First-principles data

Crystal, Space group, System, Method, Wire-grid polarizer extinction ratio at 365 nm [dB], WGP transmittance at 365 nm [%]
PaSc₃Ru₃, R3m, -, "Meep, on r2SCAN", 40.0, 64
PtAg₇, Fm3̄m, -, "Meep, on r2SCAN", 15.1, 59
lutetium cobalt oxide perovskite, Pnma, "gap: G0W0, wavelength: 365, period: 100, width: 30, height: 150", "Meep, on r2SCAN with the gap of G0W0 from r2SCAN", 10.6, 75
hafnium vanadate, Pa3̄, -, "Meep, on r2SCAN+U with the gap of HSE06", 0.0, 96